DFT results

* Si5O4Se6 (space group I-4): PBEsol's bands and phonons, by Fröhlich's formula Fröhlich coupling α of the more strongly coupled carrier 2.1